Computed values

With RPBE, we obtain for the (10-10) surface of D019 Mn3Ga (P63/mmc) (slab: large) a RPBE-calculated hydrogen adsorption energy ΔE_H* of -0.37 eV, an energy of adsorption of OH (GGA-RPBE) of -0.28 eV and a difference in adsorption energy (H minus OH) calculated with the RPBE functional of -0.09 eV.
With r²SCAN+rVV10, we obtain for rhombohedral BiAsSe₃ (R3m, rhombohedral) a volume of 26.0 Å³/atom.
Calculations on orthorhombic CuCsO (Cmcm, orthorhombic) with DFT (r2SCAN) yield a volumetric mass density of 4.50 g/cc, an E_compound − E_competing phases of -57 meV per atom and an atomization energy per atom of 3.54 eV atom⁻¹.
With r²SCAN+rVV10, we obtain for BaZnOS (Cmcm) a volumetric mass density of 5.42 g/cc, an E_compound − E_competing phases of -39 meV per atom and an atomization energy per atom of 4.55 eV atom⁻¹.
With r²SCAN, averaged at 300 K, over all directions, we obtain for Mg4HgS5 (I-4) an average effective mass of holes of 1.75 m_0.
Calculations on tetragonal In₄K (I4/mmm, tetragonal) with r²SCAN+rVV10 yield a formation enthalpy of -0.24 eV atom⁻¹.
With DFT (r2SCAN), we obtain for a (100)-oriented surface of monoclinic Ni₇Hf₂ (C2/m, monoclinic) (spin-restricted) an electron work function of 4.20 eV.
Calculations on GeTe2 (Fdd2) with r²SCAN+rVV10 yield a formation enthalpy of -0.01 eV atom⁻¹.
Calculations on a (112)-oriented surface of tetragonal Ru₂Ge₃ (P4̄c2, tetragonal) with PET-MAD, on structures that it relaxed and DFT didn't (remark: on (112), with the saddle 0.92 eV below the gas) yield a dissociative adsorption barrier of gas-phase H₂S (MLIP, on MLIP-relaxed structures) of 0.00 eV.
With hybrid DFT (HSE06), we obtain for orthorhombic BiGdSe₃ (Pnma, orthorhombic) a calculated band gap E_g of 2.04 eV.
Calculations on triclinic Ni₄CuLa₅Sr₅O₂₀ (P1, triclinic) (face: (1 1 3)) with DFT (r2SCAN) yield an area fraction of {113} facets in the Wulff shape of 5 %.
Calculations on a (010)-oriented surface of triclinic Pd₄Ge (P1̄, triclinic) with DFT (r2SCAN) yield a γ_surf of 1.42 J/m^2.
Calculations on orthorhombic FeTcDy (Imma, orthorhombic) with DFT (r2SCAN) (remark: 4f moments left out) yield a maximum local moment m_max of 2.80 μB, a spontaneous magnetization of 0.00 T, a Fermi-level spin polarization magnitude of 0.00 % and an energy of the lowest non-ferromagnetic order relative to the ferromagnetic state of -4 meV per magnetic atom.
Calculations on a (112)-oriented surface of monoclinic ScInP₂O₈ (C2/m, monoclinic) with DFT (r2SCAN) yield a γ_surf of 0.79 J/m^2.
With r²SCAN+rVV10, we obtain for a (110)-oriented surface of orthorhombic TiP₂S₆ (Fdd2, orthorhombic) an ionization potential of 6.18 eV.
Calculations on trigonal Ag₁₂Cs₂Te₇ (P3̄, trigonal) with G0W0@r²SCAN (with r²SCAN's spin-orbit coupling added) yield a calculated smallest direct gap from G0W0 with spin-orbit coupling of 0.91 eV and a calculated G0W0+SOC direct–fundamental gap difference of 0.00 eV.
With DFT (r2SCAN), we obtain for a (101̄1)-oriented surface of rhombohedral InNd₂Te (R3̄m, rhombohedral) an electron work function of 2.98 eV.
With DFT (r2SCAN), we obtain for a (101̄2)-oriented surface of hexagonal Zr₃GaN₂ (P6₃/mmc, hexagonal) a γ_surf of 1.73 J/m^2.
Calculations on the (10-1) surface of Ca2AgSn2 (C2/m) with DFT (r2SCAN) yield an electron work function of 3.39 eV.
With r²SCAN+U, scaled to measurement, we obtain for TlCaBr3 (Pnma) a r2SCAN+U-derived photon energy of Mn(II) emission of 2.16 eV.
In experiments on TaNaO3 (Pnma), the density is 7.119 g/cm³ (perovskite type, X-ray cell volume). With DFT (r2SCAN), we obtain for orthorhombic perovskite TaNaO₃ (Pnma, orthorhombic) a volumetric mass density of 7.15 g/cc, an E_compound − E_competing phases of -56 meV per atom and an atomization energy per atom of 6.41 eV atom⁻¹.
Calculations on monoclinic Ba₃SeO₆ (C2/m, monoclinic) with r²SCAN+rVV10 yield a magnetic moment of 0.00 μB per atom.
With DFT (r2SCAN), we obtain for monoclinic WInO₄ (P2/c, monoclinic) a rigidity modulus of 62 GPa and an E of 162 GPa.
Calculations on M-type TaHoO₄ with DFT (r2SCAN) yield a formation enthalpy of -3.59 eV atom⁻¹.